{"formula": "a 3-layer stack of H-MoTe2 in AbA BcB AbA stacking", "case": "sites lettered from the bottom, anions in capitals", "xc": "rev-vdW-DF2", "remark": "not checked against measurements", "Δz between the facing atomic planes of layers 1 and 2 (bottom layer = 1) [Å]": 3.439, "Δz between the facing atomic planes of layers 2 and 3 (bottom layer = 1) [Å]": 3.439}